DFT results

HSEsol predicts that ordered BeS0.2Te0.8 (R3m) (+2% equibiaxial strain in (10-10)) has a calculated direct gap E_g,dir of 2.478 eV. evGW0@PBEsol gives AuAlS2 (C2/c) a calculated direct gap E_g,dir of 1.877 eV.